Computed values

Within r2SCAN, half-Heusler TiNiGe [F-43m] is found to have a modulus of rigidity (G) of 94 GPa and a Young's modulus of 236 GPa. Be6In5Al7Si6N24 [P1] was studied in r2SCAN, where its modulus of rigidity (G) equals 124 GPa and its Young's modulus equals 309 GPa. ScMoF6 [Fm-3m] was studied in r2SCAN, where its modulus of rigidity (G) equals 39 GPa and its Young's modulus equals 104 GPa. Within r2SCAN, Re3OsN [Pmm2] is found to have a modulus of rigidity (G) of 233 GPa and a Young's modulus of 589 GPa. Within r2SCAN+U, La7Mo7O30 [R-3] is found to have a modulus of rigidity (G) of 55 GPa and a Young's modulus of 143 GPa. Within PBEsol, CoBe3O [P-4m2] is found to have a modulus of rigidity (G) of 113 GPa and a Young's modulus of 281 GPa. CoPdGe [Pnma] was studied in PBEsol, where its modulus of rigidity (G) equals 57 GPa and its Young's modulus equals 156 GPa. CuFe2GeC2O4F12 [C2/c] was studied in r2SCAN+rVV10, where its modulus of rigidity (G) equals 26 GPa and its Young's modulus equals 68 GPa. Within r2SCAN, Ni3Pt4 [I4/mmm] is found to have a modulus of rigidity (G) of 101 GPa and a Young's modulus of 266 GPa. ZrMo3B2C2 [Amm2] was studied in r2SCAN, where its modulus of rigidity (G) equals 185 GPa and its Young's modulus equals 457 GPa. Within r2SCAN, CoPd11Si6 [Amm2] is found to have a modulus of rigidity (G) of 49 GPa and a Young's modulus of 136 GPa. Co4As11Te [Cm] was studied in r2SCAN, where its modulus of rigidity (G) equals 82 GPa and its Young's modulus equals 199 GPa. Within r2SCAN, Ba5Ru2O9(O2) [C2/c] is found to have a modulus of rigidity (G) of 42 GPa and a Young's modulus of 110 GPa. Within r2SCAN+rVV10, SrAuAs [P63/mmc] is found to have a modulus of rigidity (G) of 38 GPa and a Young's modulus of 96 GPa. CoAl2 [P-62m] was studied in r2SCAN, where its modulus of rigidity (G) equals 80 GPa and its Young's modulus equals 204 GPa. Sn2(PO4)Cl [P-1] was studied in r2SCAN+rVV10, where its modulus of rigidity (G) equals 13 GPa and its Young's modulus equals 32 GPa.